Simulation summary

- Ba2AuCu [Amm2], (010) surface plane, slab thickness = 6.8 Å: HSE03 (remark: doubtful: it includes the strain energy of another functional's geometry) surface formation energy 0.53 J/m^2